Computed values

Within ωB97M(2)//PBE0-D3(BJ), the gas-phase reaction ZrCl4(CO) → ZrCl4 + CO (remark: not checked against measurements) is found to have a bond dissociation enthalpy (BDE) at 298 K of 23.4 kJ/mol.